First-principles data

According to PBEsol+SOC, ZrTaCo3Ni (R3m) has a calculated band gap of 0.00 eV.

According to GGA-PBEsol, the (010) Ag₂TlAsS₄ surface (I222, no. 23) (thickness t = 10.1 Å) has a surface energy of 0.17 J m⁻².

At the HSE level, the Au-Zn-Ga compound Au₆Zn₈Ga (R-3, no. 148) (remark: doubtful: it includes the strain energy of another functional's geometry) shows an E_form of -0.21 eV per atom.

At the DD-RSH-CAM level, S substituting for O (site 4 of 7) in Y3TaO7 (P-1) (1 in 28) shows a calculated largest gap near E_F of 5.489 eV and a calculated energy separation between the highest filled and lowest empty states of 5.489 eV.

According to r2SCAN+SOC, a (10-11) slab of Rh-In compound Rh₃In₄ (R-3m, no. 166) (thickness t = 11.5 Å) has a vacuum work function of 4.19 eV.

According to DFT-LDA, a (010) slab of calcium silver antimonide (CaAgSb) (Pnma, no. 62) (thickness t = 9.1 Å) has an EA of 3.61 eV.

According to r²SCAN, Ni8CrIn7 (I4/mmm) (close pair) has an electronic density of states near the Fermi level (within about 0.4 eV) of 0.532 states/eV per atom, a spin polarisation in the vicinity of the Fermi level of -1.87 %, a total spin moment m_s of the cell of 8.861 μB and a maximum atom-resolved spin moment of 3.442 μB.

According to HSE, a (100) slab of Zr-Ag compound Zr₂Ag₃ (P4/nmm, no. 129) (thickness t = 5.2 Å) has an electronic density of states near the Fermi level (within about 0.2 eV) of 0.627 states/eV per atom.

According to HSE12s, the (11-20) SrHSBr surface (P6₃mc, no. 186) (thickness t = 9.3 Å) has an EA of 2.08 eV.

At the DFT-LDA level, a (100) slab of hafnium niobium titanium oxide (HfNb₂TiO₈) (Cmm2, no. 35) (thickness t = 10.1 Å) (remark: doubtful: the cells may differ in a second way, such as a distortion that only some of them made, so their differences needn't come from the stated change) shows a magnetic moment of 0.06 μB per atom.

At the GGA-PBEsol level, the (100) surface of In5P3As2 (C2) (14.1 Å film) shows a surface energy of 0.84 J m⁻².

At the HSE level, a (001) slab of magnesium ruthenium oxide (MgRuO₄) (P2/c, no. 13) (thickness t = 12.6 Å) (remark: doubtful) shows a calculated minimum direct band gap of 0.461 eV.

According to r2SCAN+D3(BJ), a nanosheet of Hf₂Pt₃S₇Se₃ (Cm, no. 8) (2 layers thick) has a m_e* of 0.48 mₑ.

According to rev-vdW-DF2, a sheet of Bi5SbSe3Te6 (Cm) (2 layers) (remark: doubtful) has an IP of 5.47 eV.

At the GGA-PBEsol level, a (11-20) slab of francium chromium selenide (FrCrSe₂) (R-3m, no. 166) (thickness t = 7.7 Å) shows a magnetic moment of 0.75 μB per atom.

At the r²SCAN level, a substitutional Ta impurity at the W site in D019 WIr₃ (dopant: Ta, 25%) shows a lattice constant a of 5.527 angstrom, a cell length c of 4.418 angstrom, an average nearest-neighbor distance at the 12-coordinate dopant site of 2.755 angstrom and a relative change in volume per atom of 0.574 %.

At the HSE12s level, cobalt nickel sulfide (CoNi₅S₈) (F-43m, no. 216) shows an electronic density of states near the Fermi level (within about 0.4 eV) of 0.292 states/eV per atom.

According to GGA-PBEsol, a neutral Fe-on-Sn antisite in FeZnSnO4 (Imma) (28-atom cell, from the pure elements) has a defect formation energy of 0.36 eV.

At the HSE06+D3(BJ) level, a nanosheet of vanadium ditelluride (R3m, no. 160) (1-layer slab) (remark: doubtful: this k-mesh is coarse for a metal) shows an EA of 4.70 eV.

According to PBEsol+SOC, uranium sesquinitride (P-3m1, no. 164) has a magnetic moment of 0.49 μB per atom.

According to BEEF-vdW, a (11-20) slab of Pd-Ni-In compound PdNi₃In₆ (P3m1, no. 156) (thickness t = 8.8 Å) (remark: doubtful) has an electronic density of states near the Fermi level (within about 0.2 eV) of 0.464 states/eV per atom.

According to HSE12s, a (110) slab of Hf-Zr-Ag compound HfZr₂Ag (P4/mmm, no. 123) (thickness t = 6.7 Å) has an electronic density of states near the Fermi level (within about 0.2 eV) of 1.093 states/eV per atom.

At the r²SCAN level, a substitutional Sb impurity at the Si site in K2NiF4-type dicalcium silicate (I4/mmm, no. 139) (1 of 5 replaced) shows a lattice constant a of 3.675 angstrom, a cell length c of 11.74 angstrom, an average nearest-neighbor distance at the 6-coordinate dopant site of 2.036 angstrom and a relative change in volume per atom of 7.141 %.

At the HSE level, Sn substituting for Ge in Cu7Ge (Fm-3m) (1 in 4) (remark: doubtful: it includes the strain energy of another functional's geometry) shows a substitution energy E_sub of 0.08 eV.